Calculated properties

Task: estimate the r²SCAN ΔSCF on HSE06 geometries result for a Zr atom (bonded to 7 O at 2.04 to 2.79 Å; 3.7 Å into the amorphous Hf0.5Zr0.5O2 from the interface) in a stack of all-amorphous Hf0.5Zr0.5O2-on-SiO2 stack (remark: atoms' shifts narrowly missed their lab check; one small model of the interface).
Answer: core-level Zr 3d binding-energy shift (relative to the mean line inside the amorphous Hf0.5Zr0.5O2) 0.38 eV

Task: estimate the r²SCAN ΔSCF result for H in an interstitial position in HfZrO4 (#7) (polar orthorhombic phase, Hf and Zr in alternate (001) planes, charge -1, atom: Zr with 1 H at 1.95 Å and 7 O at 2.07 to 2.29 Å, 1.9 Å from the defect) (remark: such values missed their lab check, which had only other elements).
Answer: core-level Zr 3d binding-energy shift (relative to the perfect crystal) -0.55 eV, initial-state part of the Zr 3d shift (relative to the perfect crystal) -0.36 eV and final-state (screening) part of the Zr 3d shift (relative to the perfect crystal) -0.19 eV

Task: estimate the r²SCAN ΔSCF result for F replacing O next to Cl replacing O in monoclinic ZrO2 (#14) (charge +2, on the O site with 3 Zr at 2.05 to 2.16 Å, atom: Zr with 5 O at 2.01 to 2.27 Å, 1 F at 2.43 Å and 1 Cl at 2.44 Å, 2.4 Å from the defect) (remark: such values missed their lab check, which had only other elements).
Answer: core-level Zr 3d binding-energy shift (relative to the perfect crystal) 0.51 eV, initial-state part of the Zr 3d shift (relative to the perfect crystal) 0.54 eV and final-state (screening) part of the Zr 3d shift (relative to the perfect crystal) -0.03 eV